Computed values

| crystal | space group | system | method | result |
|---|---|---|---|---|
| Li₄AlTaO₆ | Amm2, orthorhombic | -1.5% (100) biaxial strain | DFT (PBEsol) | mean electron effective mass 1.32 electron masses |
| ZnTeO₄ | P2/c, monoclinic | - | DFT (PBE) | formation energy -1.09 eV per atom |
| HfSnS₄ | - | 2D form | DFT (PBE) | electron affinity 6.25 eV |
| ordered Si₀.₅Ge₀.₅ | Pmma, orthorhombic | - | r2SCAN meta-GGA | volume 21.5 Å³ per atom |